Computed values

Within DD-PBE0, interstitial O in amorphous Ga-Zn-O with an Ga/Zn atomic ratio of 1/2 (at a site where it rests at charge 0 as a peroxide ion, with O bonded to Zn at 1.97 Å, Ga at 2.21 Å, Zn at 2.24 Å, and O bonded to Zn at 1.93 Å, Zn at 2.00 Å) (remark: a learned potential made the glass; not checked against measurements, and a related check on crystals missed; a single hole may be bound too weakly; one site in one model; includes a lasting rearrangement of the glass; a lower form of another sort isn't counted) is found to have a (−/2−) level's depth below the conduction band minimum of 2.78 eV and a (−/2−) level relative to the valence band maximum of 1.19 eV.

Vanadium (V, which isn't a vacancy) on Si's site next to interstitial C in 4H-SiC (space group P63mc) (4H polytype, charge +3, Cs symmetry, local vibrational mode: the 4th highest of 4, mostly of atoms other than the defect's C, in a phonon gap) was studied in r²SCAN (remark: its lab check passed, but had no case like this), where its harmonic vibrational frequency equals 643 1/cm.